DFT results

We ran rSCAN on a (100)-oriented surface of rutile (titanium dioxide) (6.9 Å thin film) (remark: doubtful: it includes the strain energy of another functional's geometry) and found that its surface energy per unit area is 1.04 J m⁻². Experiment gives TiO2 (rutile, P42/mnm) a mean surface energy of 2.2 J/m² (surface enthalpy).
We ran SevenNet-0+D3(BJ) (machine-learned potential) on a (11-20)-oriented surface of rhombohedral Al5P3As2 (R3m, #160) (4.0 Å thin film) and found that its surface energy per unit area is 0.82 J m⁻².
When the (0001) surface of hexagonal Gd2O3 (P-3m1) (17.5 Å film) is calculated with PET-OMat-S+D3(BJ) (machine-learned potential), the surface energy per unit area is 1.07 J m⁻².
We ran MACE-MPA-0 (machine-learned potential) on a (110)-oriented surface of Heusler AlMn2V (4.1 Å thin film) and found that its surface energy per unit area is 2.26 J m⁻².
We ran PET-OMat-S (machine-learned potential) on a (11-20)-oriented surface of rhombohedral GaInLi3 (R3m, #160) (4.6 Å thin film) and found that its surface energy per unit area is 0.59 J m⁻².
We ran AM05 on a (010)-oriented surface of orthorhombic platinum silicide (Pnma, #62) (3.6 Å thin film) and found that its surface energy per unit area is 1.51 J m⁻².
When the (100) surface of PtPdSi2 (Pmn21) (5.4 Å film) is calculated with MACE-MPA-0 (machine-learned potential), the surface energy per unit area is 1.39 J m⁻².
We ran r2SCAN+rVV10 on the (111) surface of Ru2P (Fm-3m) (9.5 Å film) (remark: doubtful: it includes the strain energy of another functional's geometry) and found that its surface energy per unit area is 2.22 J m⁻².
When a (11-20)-oriented surface of trigonal MoTiC (P3m1, #156) (4.5 Å thin film) is calculated with GGA-PBEsol, the surface energy per unit area is 3.26 J m⁻².
We ran GGA-PBE on the (11-20) surface of LaYO3 (P-3m1) (5.7 Å film) (remark: doubtful: it includes the strain energy of another functional's geometry) and found that its surface energy per unit area is 1.24 J m⁻².
We ran GGA-PBEsol on a (010)-oriented surface of monoclinic CrTi3N4 (C2/m, #12) (5.9 Å thin film) and found that its surface energy per unit area is 2.78 J m⁻².
When a (001)-oriented surface of orthorhombic W2Ti (Fmmm, #69) (13.3 Å thin film) is calculated with GGA-PBE, the surface energy per unit area is 3.05 J m⁻².